DFT results

Q: What does r2SCAN, from the Fermi surface give for Ti₂B₃ (Cmcm)?
A: The mean free-carrier plasma frequency ωpl is 3.98 eV.

Q: What does derived from AMSET without the carriers' screening of phonons (r2SCAN's bands fitted to HSE06's, with spin-orbit coupling), and from the phonons' Boltzmann equation (r2SCAN) give for stannite copper zinc germanium sulfide (I4̄2m) (temperature: 300, bands: hse06, carriers: electrons, doping: 19)?
A: The ZT at optimal n-type doping (T = 300 K, calculated κL) is 0.0145.